Relaxed structures from a DFT study of these cases:
- an O vacancy with added Cl near the interface of Al2O3 on cation-terminated In0.5Ga0.5As(001)
- an O vacancy near the interface of Al2O3 on cation-terminated In0.5Ga0.5As(001)

They can include metastable forms and reference structures, such as a clean host or a free molecule. Learned potentials proposed many of the starting structures, and made any amorphous part.

A periodic cell (Al58As48ClGa28H2In28O97, net moment 1 μB), relaxed in r2SCAN:
262
Lattice="11.849 0 0 0 11.7451 0 0.4268 0.5867 31.418" pbc="T T T"
In 6.556 5.64 0.021
In 0.512 0.089 0.11
Ga 9.099 3.119 0.079
O 7.922 10.602 0.132
Ga 2.693 3.319 0.238
In 11.456 6.606 0.294
In 6.168 0.063 0.455
Ga 2.957 9.16 0.888
Ga 9.014 9.28 0.86
As 4.415 4.756 1.5
As 10.277 4.701 1.644
As 7.676 1.817 1.653
As 7.569 7.478 1.742
As 1.729 1.683 1.83
As 1.583 7.465 1.839
As 10.584 10.783 1.896
As 4.466 10.64 2.011
In 0.089 3.238 3.112
In 5.961 3.291 3.067
Ga 9.062 0.388 3.223
Ga 3.149 6.091 3.19
Ga 8.925 6.085 3.232
In 6.051 8.98 3.286
In 0.132 9.126 3.324
Ga 3.057 0.367 3.397
As 1.734 4.65 4.622
As 7.688 10.562 4.613
As 4.511 1.823 4.706
As 10.355 1.863 4.7
As 7.562 4.651 4.677
As 4.381 7.61 4.718
As 10.341 7.585 4.658
As 1.734 10.571 4.784
In 6.093 0.275 6.117
Ga 3.09 3.243 6.146
In 0.15 6.154 6.102
Ga 9.019 9.101 6.115
In 0.09 0.341 6.152
Ga 8.974 3.262 6.166
In 6.03 6.166 6.16
Ga 3.083 9.109 6.214
As 1.722 1.786 7.607
As 7.644 1.766 7.612
As 4.435 4.702 7.618
As 10.377 4.721 7.593
As 1.702 7.633 7.618
As 7.644 7.663 7.589
As 4.477 10.591 7.611
As 10.358 10.58 7.592
Ga 9.029 6.207 9.047
Ga 3.095 0.317 9.059
Ga 9.011 0.307 9.069
In 6.053 3.246 9.079
In 11.965 3.25 9.079
Ga 3.083 6.176 9.062
In 6.062 9.124 9.084
In 11.957 9.125 9.07
As 4.45 1.787 10.532
As 10.376 1.765 10.536
As 1.704 4.75 10.525
As 7.666 4.745 10.508
As 4.477 7.612 10.513
As 10.375 7.654 10.544
As 1.722 10.596 10.511
As 7.643 10.609 10.54
Ga 3.095 9.089 11.916
In 11.98 0.305 12.017
In 6.069 0.356 12.018
Ga 3.082 3.287 11.955
Ga 9.03 3.285 11.971
In 6.095 6.194 12.03
In 11.983 6.205 12.039
Ga 9.002 9.133 11.984
As 1.71 1.867 13.409
As 4.43 10.552 13.358
As 10.362 10.565 13.449
As 7.655 1.879 13.452
As 4.469 4.713 13.452
As 10.387 4.72 13.481
As 1.777 7.676 13.469
As 7.668 7.691 13.5
Ga 3.074 0.314 14.735
Ga 9.017 0.377 14.858
Ga 3.137 6.18 14.922
Ga 9.058 6.218 14.95
In 11.939 9.058 14.919
In 6.065 9.235 14.908
In 5.979 3.226 14.991
In 12.02 3.31 14.988
As 1.55 10.81 16.212
As 4.525 1.481 16.303
As 10.41 1.782 16.35
As 7.564 10.814 16.323
As 1.871 4.709 16.439
As 7.638 4.745 16.384
As 4.48 7.731 16.419
As 10.549 7.477 16.499
Ga 9.291 9.446 17.276
Ga 2.779 9.166 17.448
Ga 3.026 2.809 17.622
Ga 9.087 3.259 17.777
In 6.348 6.509 17.779
In 11.943 0.444 18.023
In 0.58 6.147 18.221
O 1.428 8.075 18.221
In 6.153 0.568 18.34
O 10.05 10.694 18.37
O 1.545 2.067 18.549
H 9.992 4.194 18.652
O 8.068 2.064 18.761
Cl 7.958 8.142 18.787
O 4.285 3.312 18.942
O 2.659 10.099 19.144
O 3.31 5.98 19.535
O 4.183 0.73 19.621
O 0.74 4.587 19.716
Al 1.302 9.026 19.68
Al 4.562 4.821 19.775
O 6.007 5.891 19.788
Al 1.133 2.912 20.026
O 5.49 10.128 20.03
Al 10.254 10.722 20.113
O 11.702 11.844 20.098
O 11.482 9.36 20.232
Al 3.9 10.839 20.195
Al 8.223 1.861 20.476
O 11.903 6.898 20.482
Al 4.288 2.231 20.568
O 6.479 1.995 20.947
O 11.454 2.575 20.873
Al 6.95 9.973 20.93
Al 3.025 6.791 21.005
O 2.249 8.335 21.017
O 9.393 0.634 21.095
O 2.581 2.949 21.099
O 8.884 9.854 21.106
Al 0.476 5.412 21.225
O 4.881 3.91 21.312
Al 6.103 6.717 21.397
O 8.61 3.324 21.468
Al 11.241 8.157 21.474
O 6.95 8.269 21.545
Al 11.426 0.911 21.698
Al 6.708 3.674 21.917
O 3.104 10.659 21.864
Al 10.308 3.356 22.011
O 2.097 5.613 22.02
O 4.457 6.839 22.016
O 7.062 11.364 22.052
O 4.317 1.231 22.184
O 10.973 4.969 22.293
O 6.872 5.444 22.381
O 9.896 7.474 22.408
O 1.239 0.963 22.457
Al 6.018 0.997 22.546
Al 3.008 4.045 22.484
Al 8.437 8.497 22.549
Al 2.184 9.251 22.554
O 0.381 8.893 22.74
Al 8.911 11.374 22.684
O 10.837 11.286 22.822
Al 2.877 12.153 22.841
O 10.953 2.259 23.261
O 6.569 2.631 23.326
Al 10.25 6.1 23.544
O 1.559 3.73 23.641
O 4.159 4.686 23.689
O 2.949 8.121 23.698
O 8.702 9.861 23.685
Al 3.808 6.529 23.813
O 8.801 1.019 23.89
Al 1.05 2.042 23.868
Al 11.798 10.221 23.852
O 7.696 7.621 23.951
Al 7.207 5.963 24.076
O 1.782 10.342 24.138
O 8.94 5.167 24.233
O 2.799 1.305 24.393
O 6.123 12.191 24.393
O 11.755 6.386 24.458
Al 7.332 1.705 24.579
Al 1.159 5.112 24.744
O 5.326 6.773 24.693
Al 10.252 1.626 24.913
Al 8.253 8.905 25.14
O 12.047 1.354 25.233
Al 5.038 4.563 25.24
O 2.634 5.914 25.235
Al 2.434 8.996 25.151
O 6.792 4.715 25.254
O 11.04 9.575 25.292
O 6.403 9.523 25.376
O 9.562 7.54 25.57
Al 8.544 4.112 25.699
O 10.258 3.333 25.775
Al 11.449 7.777 25.754
Al 3.715 1.413 25.909
Al 5.441 8.132 25.862
Al 6.084 11.193 25.858
O 7.892 2.463 26.006
O 4.645 2.969 25.984
O 3.775 8.712 26.248
O 1.038 4.274 26.313
O 1.282 8.307 26.261
O 9.733 12.207 26.279
O 4.574 11.744 26.562
O 8.616 9.66 26.734
Al 10.297 10.491 26.748
Al 0.742 1.011 26.849
O 4.532 5.323 26.882
Al 2.63 5.067 27.02
O 2.397 1.452 27.131
Al 11.421 3.635 27.105
O 11.184 6.532 27.078
Al 9.423 6.614 27.071
O 6.582 7.438 27.071
O 12.102 11.149 27.116
O 8.728 5.019 27.243
O 6.955 12.026 27.206
Al 8.459 1.26 27.383
Al 2.636 8.054 27.63
Al 4.863 3.632 27.751
O 11.546 2.029 27.873
O 1.944 6.411 27.992
Al 5.601 6.312 28.125
Al 7.637 8.793 28.059
O 3.11 3.772 28.207
O 10.843 9.408 28.234
O 6.063 9.678 28.436
Al 5.433 12.065 28.369
O 4.925 2.055 28.474
O 8.689 2.647 28.523
O 6.251 4.605 28.483
Al 12.139 6.165 28.482
O 8.884 7.428 28.474
O 4.181 7.51 28.453
Al 7.992 4.216 28.722
O 11.761 4.455 28.699
O 1.991 9.48 28.72
Al 0.393 10.356 28.653
Al 3.091 1.914 28.769
O 9.277 12.032 28.827
O 3.725 11.87 29.159
Al 10.649 1.313 29.267
Al 5.215 8.539 29.447
Al 10.005 8.438 29.481
O 8.449 9.472 29.534
O 6.24 7.109 29.73
O 11.45 7.15 29.7
Al 3.049 10.442 29.791
Al 8.108 11.137 29.798
O 11.798 11.706 29.763
O 6.543 11.988 29.833
O 1.722 2.093 29.918
Al 0.651 3.504 30.037
O 8.339 4.75 30.425
O 10.901 2.635 30.56
O 4.213 9.358 30.606
H 4.139 3.252 30.669
O 1.51 4.634 31.056
O 10.49 8.809 31.185
O 2.171 10.754 31.277

A periodic cell (Al58As48ClGa28H2In28O97, net moment 1 μB), relaxed in r2SCAN:
262
Lattice="11.849 0 0 0 11.7451 0 0.4268 0.5867 31.418" pbc="T T T"
In 6.55 5.61 0.045
In 0.492 0.085 0.113
Ga 9.093 3.096 0.087
O 7.909 10.611 0.123
Ga 2.686 3.29 0.247
In 11.444 6.598 0.313
In 6.148 0.061 0.437
Ga 2.938 9.172 0.897
Ga 8.989 9.276 0.853
As 4.392 4.737 1.516
As 7.653 1.806 1.662
As 10.259 4.689 1.655
As 1.702 1.673 1.845
As 7.549 7.472 1.753
As 1.564 7.474 1.852
As 10.558 10.773 1.905
As 4.455 10.644 2.02
In 0.062 3.225 3.135
In 5.936 3.274 3.091
Ga 9.034 0.374 3.237
Ga 3.12 6.084 3.203
Ga 8.901 6.076 3.25
In 6.024 8.972 3.304
In 0.096 9.117 3.347
Ga 3.032 0.357 3.415
As 1.702 4.646 4.643
As 7.653 10.557 4.638
As 4.478 1.813 4.737
As 10.323 1.849 4.721
As 7.533 4.643 4.698
As 4.347 7.603 4.735
As 10.306 7.576 4.69
As 1.702 10.562 4.805
In 0.111 6.138 6.137
Ga 8.971 9.092 6.15
In 6.054 0.262 6.157
In 11.904 0.328 6.181
Ga 3.054 3.239 6.176
Ga 8.94 3.245 6.191
In 5.989 6.153 6.182
Ga 3.041 9.095 6.242
As 1.679 1.784 7.638
As 10.33 4.704 7.627
As 7.579 7.66 7.623
As 4.428 10.576 7.647
As 10.317 10.57 7.626
As 7.611 1.756 7.652
As 4.398 4.696 7.657
As 1.662 7.618 7.654
Ga 3.046 0.31 9.094
Ga 8.97 0.291 9.117
In 6.014 3.235 9.121
In 11.918 3.235 9.124
Ga 3.042 6.168 9.112
Ga 8.963 6.192 9.067
In 5.99 9.105 9.145
In 11.899 9.099 9.108
As 1.653 10.591 10.538
As 4.423 1.759 10.567
As 10.328 1.76 10.599
As 1.662 4.734 10.569
As 7.603 4.757 10.56
As 4.398 7.608 10.6
As 10.299 7.623 10.569
As 7.597 10.583 10.584
Ga 3.065 3.27 11.981
Ga 8.974 3.303 12.02
Ga 2.987 9.103 11.991
Ga 8.917 9.069 12.035
In 6.035 0.329 12.076
In 11.919 0.272 12.077
In 6.037 6.194 12.119
In 11.912 6.187 12.061
As 1.714 1.813 13.421
As 4.419 10.502 13.411
As 7.602 1.901 13.504
As 4.369 4.729 13.507
As 1.578 7.729 13.519
As 10.252 10.527 13.489
As 10.343 4.72 13.553
As 7.586 7.703 13.626
Ga 3.077 12.014 14.763
Ga 8.948 0.35 14.879
Ga 3.053 6.326 14.917
In 5.891 3.238 15.041
In 11.97 3.206 14.968
Ga 8.965 6.189 15.049
In 5.851 9.096 15.119
In 11.769 9.099 15.083
As 10.577 1.475 16.346
As 1.785 4.703 16.335
As 1.647 10.695 16.262
As 4.488 1.48 16.375
As 7.696 4.586 16.445
As 7.36 10.962 16.367
As 4.472 7.399 16.565
As 10.264 7.601 16.746
Ga 2.841 8.944 17.457
Ga 3.062 2.975 17.584
Ga 9.209 2.988 17.579
Ga 8.685 9.438 17.638
In 0.406 6.093 18.044
In 0.558 0.488 18.088
O 1.455 7.88 18.209
Cl 6.922 8.158 18.276
In 6.075 0.612 18.503
H 10.077 3.951 18.516
O 1.608 2.255 18.608
O 8.161 1.88 18.653
In 8.137 5.919 18.706
O 4.362 3.344 18.879
O 2.648 9.958 19.125
O 8.607 10.355 19.339
O 4.03 0.777 19.557
O 3.603 5.935 19.61
Al 4.902 4.825 19.674
Al 1.212 8.768 19.691
O 0.757 4.808 19.769
O 6.337 5.865 19.901
O 11.411 9.445 19.883
O 5.595 10.44 19.851
O 11.595 11.906 19.987
Al 1.198 3.132 20.063
Al 3.852 10.843 20.106
Al 10.182 10.764 20.174
Al 8.32 1.752 20.381
Al 4.324 2.273 20.525
O 6.581 1.416 20.587
O 11.896 7.212 20.562
Al 7.161 10.017 20.553
O 11.522 2.641 20.823
Al 3.215 6.809 20.993
O 2.358 8.307 21.005
O 2.702 3.12 21.117
O 5.342 3.745 21.066
O 9.497 0.618 21.151
Al 0.482 5.708 21.24
O 8.644 3.316 21.3
O 7.221 8.359 21.349
Al 6.283 6.813 21.413
Al 10.985 8.486 21.431
O 9.591 9.734 21.579
Al 11.451 0.967 21.662
O 3.134 10.685 21.821
Al 10.369 3.422 21.932
Al 6.908 3.81 21.905
O 2.135 5.744 22.037
O 4.628 6.959 22.037
O 7.308 11.13 21.972
O 4.439 1.209 22.088
O 10.998 5.045 22.235
Al 6.164 0.796 22.32
O 1.308 1.055 22.341
O 6.999 5.518 22.434
O 9.895 7.465 22.503
Al 2.197 9.272 22.505
Al 2.862 4.149 22.562
O 0.379 9.106 22.57
Al 2.954 0.484 22.741
Al 8.5 8.586 22.653
Al 9.073 11.309 22.784
O 6.746 2.477 23.018
O 10.961 11.478 23.006
O 10.982 2.348 23.216
Al 10.286 6.107 23.544
O 4.197 4.723 23.554
O 1.495 3.784 23.661
O 2.932 8.123 23.682
Al 1.055 2.057 23.817
Al 3.837 6.573 23.753
O 8.868 1.019 23.863
O 8.725 9.902 23.87
Al 11.865 10.266 23.881
O 7.614 7.682 23.955
Al 7.283 5.99 24.124
O 1.82 10.337 24.158
O 6.198 12.129 24.248
O 2.82 1.376 24.298
O 8.98 5.178 24.266
Al 7.362 1.683 24.437
O 11.769 6.41 24.485
Al 1.147 5.143 24.802
O 5.287 6.727 24.762
Al 10.288 1.615 24.868
O 12.08 1.382 25.202
Al 4.998 4.699 25.216
O 6.781 4.691 25.203
O 2.69 5.852 25.223
Al 8.206 8.904 25.223
Al 2.438 8.986 25.152
O 11.079 9.557 25.291
O 6.373 9.514 25.422
O 9.518 7.545 25.609
Al 8.543 4.078 25.701
Al 3.706 1.477 25.845
O 10.253 3.31 25.783
Al 11.434 7.788 25.782
Al 6.081 11.218 25.77
O 7.86 2.43 25.905
O 4.594 3.06 25.923
Al 5.423 8.121 25.913
O 1.03 4.291 26.346
O 1.292 8.279 26.265
O 3.766 8.704 26.265
O 9.756 12.199 26.252
O 4.576 11.8 26.447
Al 10.299 10.484 26.739
Al 0.747 1.014 26.823
O 8.615 9.663 26.792
O 4.533 5.356 26.924
Al 2.64 5.061 27.044
O 2.4 1.473 27.081
Al 11.409 3.626 27.114
O 11.17 6.529 27.093
Al 9.406 6.605 27.098
O 6.589 7.428 27.096
O 12.111 11.152 27.107
O 8.703 5.011 27.235
O 6.946 12.008 27.155
Al 8.45 1.244 27.321
Al 2.634 8.051 27.645
Al 4.868 3.646 27.716
O 11.552 2.017 27.866
O 1.943 6.404 28.004
Al 7.644 8.787 28.104
O 3.118 3.765 28.211
Al 5.599 6.313 28.164
O 10.859 9.391 28.225
Al 5.45 12.072 28.322
O 4.929 2.053 28.403
O 8.644 2.637 28.447
O 6.243 4.602 28.494
Al 12.134 6.155 28.493
O 8.884 7.413 28.512
O 4.181 7.522 28.476
O 6.078 9.667 28.479
Al 0.402 10.349 28.641
Al 3.096 1.909 28.73
Al 7.977 4.2 28.718
O 11.743 4.446 28.709
O 1.998 9.481 28.724
O 9.272 12.03 28.798
O 3.74 11.859 29.098
Al 10.657 1.282 29.251
Al 10.021 8.435 29.492
Al 5.216 8.537 29.482
O 8.473 9.476 29.56
O 11.463 7.148 29.713
O 6.233 7.1 29.762
Al 3.062 10.453 29.784
Al 8.107 11.144 29.785
O 11.793 11.684 29.761
O 6.547 12.009 29.804
O 1.725 2.069 29.89
Al 0.648 3.478 30.029
O 8.333 4.717 30.424
O 10.89 2.607 30.547
O 4.21 9.369 30.625
H 4.137 3.207 30.688
O 1.507 4.601 31.054
O 10.489 8.801 31.201
O 2.184 10.781 31.266

A periodic cell (Al58As48ClGa28H2In28O97, charge +1), relaxed in HSE06:
262
Lattice="11.849 0 0 0 11.7451 0 0.4268 0.5867 31.418" pbc="T T T"
In 6.525 5.655 0.025
In 0.522 0.084 0.115
Ga 9.079 3.131 0.068
O 7.903 10.588 0.125
Ga 2.681 3.324 0.234
In 11.429 6.609 0.288
In 6.164 0.047 0.46
Ga 2.954 9.154 0.862
Ga 8.993 9.27 0.854
As 4.409 4.749 1.507
As 7.66 1.814 1.647
As 10.266 4.702 1.644
As 1.713 1.69 1.831
As 1.562 7.471 1.826
As 7.546 7.474 1.752
As 10.574 10.777 1.887
As 4.457 10.631 2.009
In 0.069 3.237 3.116
In 5.952 3.283 3.068
Ga 9.049 0.387 3.217
Ga 3.129 6.094 3.183
Ga 8.913 6.083 3.236
In 6.033 8.978 3.296
In 0.119 9.126 3.319
Ga 3.045 0.365 3.392
As 1.71 4.655 4.622
As 7.665 10.566 4.618
As 4.497 1.824 4.707
As 10.339 1.861 4.704
As 7.542 4.65 4.679
As 4.363 7.608 4.724
As 10.329 7.59 4.661
As 1.711 10.573 4.783
In 6.072 0.279 6.12
In 11.919 0.339 6.149
Ga 3.068 3.244 6.144
In 0.13 6.158 6.102
Ga 8.999 9.104 6.117
Ga 8.952 3.262 6.17
In 6.01 6.163 6.158
Ga 3.059 9.11 6.215
As 1.694 1.787 7.609
As 7.615 1.77 7.625
As 4.416 4.705 7.623
As 10.358 4.727 7.596
As 1.671 7.638 7.628
As 7.617 7.662 7.592
As 4.451 10.598 7.617
As 10.34 10.585 7.6
Ga 3.061 0.318 9.066
Ga 8.988 0.31 9.075
In 6.022 3.25 9.085
In 11.939 3.252 9.072
Ga 3.058 6.179 9.064
Ga 9.007 6.21 9.051
In 6.036 9.127 9.073
In 11.929 9.13 9.078
As 4.418 1.79 10.544
As 10.359 1.776 10.546
As 1.673 4.747 10.529
As 7.637 4.747 10.518
As 4.451 7.625 10.515
As 1.676 10.607 10.536
As 7.61 10.607 10.542
As 10.35 7.66 10.561
Ga 3.06 9.092 11.92
In 11.942 0.324 12.044
In 6.039 0.353 12.008
Ga 3.04 3.283 11.962
Ga 9.005 3.287 11.977
In 6.074 6.214 12.016
In 11.963 6.205 12.037
Ga 8.967 9.138 11.994
As 4.454 4.72 13.431
As 4.401 10.563 13.366
As 1.666 1.885 13.463
As 7.622 1.867 13.457
As 10.345 4.749 13.49
As 1.738 7.686 13.479
As 7.627 7.697 13.521
As 10.31 10.582 13.473
Ga 3.033 0.3 14.751
Ga 8.955 0.37 14.893
Ga 3.132 6.189 14.889
In 11.865 9.04 14.92
In 6.021 9.237 14.906
In 5.974 3.257 14.957
In 11.911 3.318 15.009
Ga 9.076 6.28 14.986
As 1.506 10.797 16.214
As 4.524 1.506 16.284
As 10.351 1.753 16.402
As 1.89 4.658 16.387
As 7.631 4.707 16.401
As 4.475 7.713 16.418
As 7.514 10.771 16.398
As 10.582 7.462 16.546
Ga 9.314 9.402 17.294
Ga 2.808 9.199 17.429
Ga 3.032 2.8 17.644
Ga 8.859 3.047 17.819
In 6.353 6.485 17.764
In 11.941 0.444 18.029
In 6.07 0.485 18.217
O 1.482 8.11 18.252
In 1.199 6.063 18.416
O 10.056 10.672 18.378
O 1.565 2.051 18.581
O 7.805 1.724 18.768
Cl 7.962 8.071 18.797
O 4.262 3.379 18.959
H 9.595 3.795 18.977
O 2.757 10.137 19.138
O 4.311 0.791 19.557
O 3.177 6.003 19.577
Al 1.361 9.092 19.691
O 0.754 4.537 19.799
Al 4.499 4.871 19.815
O 5.9 5.97 19.778
O 5.68 10.377 19.85
Al 1.164 2.863 20.079
Al 10.288 10.691 20.11
O 11.717 11.828 20.1
O 11.524 9.338 20.237
Al 3.989 10.909 20.172
Al 8.149 1.801 20.506
Al 4.372 2.269 20.582
O 12.088 6.889 20.583
O 11.467 2.555 20.893
Al 7.021 10.022 20.904
O 6.413 2.058 20.963
O 2.324 8.41 21.015
O 9.402 0.646 21.096
O 2.621 2.927 21.128
Al 2.959 6.815 21.093
O 8.888 9.855 21.062
O 4.862 3.964 21.336
Al 0.478 5.363 21.306
Al 6.088 6.751 21.4
O 8.581 3.283 21.452
Al 11.332 8.143 21.498
O 6.911 8.331 21.53
Al 11.428 0.901 21.703
O 3.197 10.691 21.838
Al 6.705 3.698 21.94
Al 10.286 3.328 22.007
O 4.442 6.825 22.011
O 7.095 11.431 22.011
O 2.11 5.591 22.087
O 4.333 1.224 22.168
O 10.928 4.953 22.301
O 6.88 5.473 22.361
O 9.933 7.499 22.382
O 1.248 0.946 22.462
Al 3.036 4.03 22.519
Al 8.455 8.509 22.511
Al 6.02 1.016 22.581
Al 2.248 9.3 22.555
O 0.448 8.928 22.743
Al 8.939 11.404 22.694
O 10.848 11.276 22.805
Al 2.895 12.161 22.852
O 10.955 2.251 23.262
O 6.58 2.638 23.339
O 1.563 3.726 23.645
Al 10.235 6.126 23.555
O 8.701 9.875 23.643
O 4.181 4.686 23.717
O 2.986 8.139 23.68
Al 3.821 6.528 23.84
Al 11.842 10.247 23.844
O 8.819 1.029 23.897
Al 1.052 2.042 23.866
O 7.723 7.634 23.907
Al 7.197 5.989 24.075
O 1.847 10.381 24.11
O 8.928 5.187 24.231
O 2.818 1.327 24.389
O 11.767 6.394 24.432
O 6.15 12.192 24.39
Al 7.354 1.71 24.589
Al 1.169 5.124 24.736
O 5.359 6.81 24.67
Al 10.259 1.653 24.935
Al 8.27 8.921 25.108
Al 2.465 9.01 25.132
O 12.055 1.365 25.233
O 6.798 4.727 25.243
O 2.639 5.936 25.22
Al 5.057 4.542 25.256
O 11.068 9.598 25.27
O 6.426 9.54 25.364
O 9.587 7.549 25.525
Al 8.556 4.136 25.702
Al 11.472 7.796 25.73
O 10.277 3.363 25.773
Al 3.721 1.426 25.921
Al 5.462 8.155 25.859
Al 6.103 11.204 25.872
O 7.925 2.482 25.992
O 4.663 2.966 25.998
O 1.304 8.33 26.227
O 3.796 8.732 26.229
O 1.05 4.301 26.307
O 9.745 12.229 26.29
O 4.592 11.766 26.557
O 8.642 9.671 26.696
Al 10.318 10.508 26.735
Al 0.747 1.034 26.853
O 4.536 5.335 26.864
Al 2.637 5.089 27.016
Al 9.438 6.645 27.046
O 2.402 1.469 27.13
Al 11.437 3.661 27.105
O 11.199 6.567 27.06
O 6.6 7.45 27.054
O 12.113 11.171 27.104
O 8.734 5.056 27.233
O 6.968 12.056 27.204
Al 8.472 1.292 27.396
Al 2.652 8.078 27.612
Al 4.862 3.653 27.76
O 11.553 2.055 27.869
O 1.952 6.44 27.973
Al 7.657 8.818 28.033
Al 5.613 6.335 28.111
O 3.113 3.795 28.198
O 10.859 9.437 28.22
O 4.197 7.53 28.422
O 8.901 7.461 28.445
O 6.082 9.685 28.407
Al 5.442 12.102 28.372
O 4.923 2.082 28.486
O 8.662 2.69 28.506
O 6.247 4.634 28.47
Al 12.149 6.194 28.469
Al 0.411 10.377 28.638
Al 7.987 4.255 28.718
O 11.774 4.484 28.688
O 2.008 9.505 28.691
Al 3.092 1.936 28.772
O 9.281 12.084 28.847
O 3.735 11.891 29.145
Al 10.679 1.326 29.272
Al 5.23 8.556 29.421
Al 10.016 8.463 29.462
O 8.469 9.508 29.494
O 6.239 7.122 29.723
O 11.47 7.18 29.688
Al 3.064 10.461 29.77
Al 8.112 11.162 29.79
O 11.82 11.721 29.753
O 6.544 12.003 29.833
O 1.718 2.109 29.91
Al 0.648 3.521 30.033
O 8.318 4.773 30.428
O 10.893 2.662 30.545
O 4.221 9.369 30.578
H 4.13 3.253 30.663
O 1.505 4.642 31.055
O 10.461 8.794 31.18
O 2.184 10.764 31.252
